Relaxed structures from a DFT study of CH3C(CH2)NH2 adsorbed on Ni/Si-terminated NiSi(010) (axes b < a < c)

They can include metastable forms and reference structures, such as a clean host or a free molecule. Learned potentials proposed many of the starting structures, and made any amorphous part.

A slab (C3H7NNi40Si40), relaxed in rev-vdW-DF2 with the first 32 atoms held:
91
Lattice="11.2008 0 0 -5.6004 10.3126 0 0 0 25" pbc="T T F"
Ni 1.742 0.04 6
Ni 7.342 0.04 6
Si -0.473 0.931 6
Si 5.128 0.931 6
Ni 1.058 2.618 6
Ni 6.659 2.618 6
Si 3.273 3.509 6
Si 8.873 3.509 6
Ni 1.742 5.196 6
Ni 7.343 5.196 6
Si -0.473 6.087 6
Si 5.128 6.087 6
Ni 1.058 7.774 6
Ni 6.659 7.774 6
Si -2.328 8.666 6
Si 3.273 8.666 6
Si 2.328 1.647 7.682
Si 7.928 1.647 7.682
Ni -1.058 2.538 7.682
Ni 4.542 2.538 7.682
Si 0.473 4.225 7.682
Si 6.073 4.225 7.682
Ni -1.742 5.117 7.682
Ni 3.858 5.117 7.682
Si -3.273 6.803 7.682
Si 2.328 6.803 7.682
Ni -1.058 7.695 7.682
Ni 4.542 7.695 7.682
Si 0.473 9.382 7.682
Si 6.073 9.382 7.682
Ni -1.742 10.273 7.682
Ni 3.858 10.273 7.682
Si -0.458 0.933 9.34
Si 5.142 0.945 9.347
Ni 1.048 2.631 9.338
Si 3.241 3.51 9.329
Si 5.157 6.097 9.316
Ni 1.037 7.78 9.336
Si -2.349 8.682 9.345
Si 3.254 8.675 9.335
Ni 1.731 0.064 9.404
Ni 7.346 0.055 9.367
Ni 6.679 2.633 9.396
Si 8.889 3.518 9.36
Ni 1.732 5.204 9.354
Ni 7.367 5.199 9.36
Si -0.482 6.062 9.374
Ni 6.662 7.79 9.35
Ni -1.045 2.515 11.025
Ni 4.517 2.565 10.989
Si 6.037 4.262 11.008
Ni 3.869 5.137 10.96
Si -3.257 6.768 11.039
Si 2.337 6.816 10.994
Ni -1.086 7.689 11.002
Ni 4.526 7.676 10.982
Si 0.418 9.371 11.003
Ni -1.751 10.307 11.017
Ni 3.888 10.268 11.015
Si 2.309 1.718 11.084
Si 8 1.658 11.06
Si 0.493 4.183 11.063
Ni -1.701 5.079 11.121
Si 6.036 9.36 11.053
Ni 1.731 0.074 12.519
Ni 7.318 0.051 12.502
Ni 6.653 2.682 12.492
Ni 1.777 5.276 12.541
Ni 1.063 7.825 12.544
Si 5.222 0.942 12.602
Ni 7.318 5.205 12.571
Ni 6.644 7.772 12.558
Si -2.434 8.645 12.63
Si 3.186 8.63 12.603
Si -0.385 0.938 12.706
Ni 1.111 2.719 12.746
Si 3.264 3.561 12.657
Si 5.167 6.038 12.682
Si -0.386 6.132 12.655
Si 8.829 3.462 12.76
H 8.84 0.853 14.334
C 9.844 1.304 14.336
C -1.433 2.831 14.398
N -0.001 3.275 14.381
H 0.058 4.302 14.442
H 10.385 0.909 15.219
H 0.467 2.907 15.224
C 9.053 3.345 15.648
H 8.007 3.002 15.661
H -2.155 4.447 15.68
H 9.547 2.97 16.562

A slab (C3H7NNi40Si40), relaxed in rev-vdW-DF2 with the first 32 atoms held:
91
Lattice="11.2008 0 0 -5.6004 10.3126 0 0 0 25" pbc="T T F"
Ni 1.742 0.04 6
Ni 7.342 0.04 6
Si -0.473 0.931 6
Si 5.128 0.931 6
Ni 1.058 2.618 6
Ni 6.659 2.618 6
Si 3.273 3.509 6
Si 8.873 3.509 6
Ni 1.742 5.196 6
Ni 7.343 5.196 6
Si -0.473 6.087 6
Si 5.128 6.087 6
Ni 1.058 7.774 6
Ni 6.659 7.774 6
Si -2.328 8.666 6
Si 3.273 8.666 6
Si 2.328 1.647 7.682
Si 7.928 1.647 7.682
Ni -1.058 2.538 7.682
Ni 4.542 2.538 7.682
Si 0.473 4.225 7.682
Si 6.073 4.225 7.682
Ni -1.742 5.117 7.682
Ni 3.858 5.117 7.682
Si -3.273 6.803 7.682
Si 2.328 6.803 7.682
Ni -1.058 7.695 7.682
Ni 4.542 7.695 7.682
Si 0.473 9.382 7.682
Si 6.073 9.382 7.682
Ni -1.742 10.273 7.682
Ni 3.858 10.273 7.682
Si 5.169 0.922 9.323
Ni 1.029 2.63 9.331
Si 3.211 3.52 9.296
Si 5.158 6.119 9.309
Ni 1.036 7.775 9.336
Ni 1.724 0.054 9.403
Ni 7.357 0.054 9.377
Si -0.483 0.935 9.367
Ni 6.689 2.634 9.37
Si 8.9 3.521 9.37
Ni 1.716 5.21 9.364
Ni 7.376 5.203 9.353
Si -0.491 6.056 9.388
Ni 6.668 7.793 9.36
Si -2.339 8.663 9.352
Si 3.261 8.685 9.352
Ni 4.528 2.556 10.872
Ni 3.858 5.153 10.912
Si 2.358 1.721 11.027
Si 6.02 4.276 10.962
Si -3.244 6.75 11.046
Si 2.318 6.826 11.011
Ni -1.072 7.659 11.033
Ni 4.504 7.696 11.01
Si 0.432 9.35 11.016
Ni -1.738 10.284 10.976
Si 7.953 1.672 11.078
Ni -1.06 2.53 11.068
Si 0.527 4.151 11.108
Si 6.027 9.364 11.053
Ni 3.879 10.298 11.091
Ni -1.688 5.068 11.164
Ni 1.771 0.082 12.465
Ni 7.29 0.067 12.529
Ni 6.525 2.697 12.465
Ni 6.635 7.761 12.537
Si 5.165 0.918 12.6
Si 3.415 3.553 12.634
Ni 1.845 5.244 12.565
Ni 7.266 5.203 12.559
Ni 1.062 7.815 12.585
Si -2.439 8.635 12.618
Si -0.332 0.996 12.699
Ni 1.282 2.693 12.736
Si 5.123 6.029 12.676
Si -0.315 6.057 12.689
Si 3.17 8.658 12.651
Si 8.728 3.443 12.756
C 9.226 2.635 14.448
C -0.765 1.706 14.494
N 0.471 2.567 14.595
H 8.323 2.053 14.699
H 0.267 3.474 15.03
H 1.186 2.101 15.162
H 9.31 3.417 15.23
H 9.496 0.04 15.504
C 10.365 0.703 15.634
H 0.064 0.067 15.662
H 10.263 1.215 16.608
